First-principles data

DD-RSH-CAM run on ordered ZnSe0.25S0.75 (space group P-43m, #215), Ag in an interstitial position, ordered alloy finished: nearest-neighbour Ag–Zn distance, charge state +1 = 2.61 Å, nearest-neighbour Ag–Se distance, charge state -1 = 2.51 Å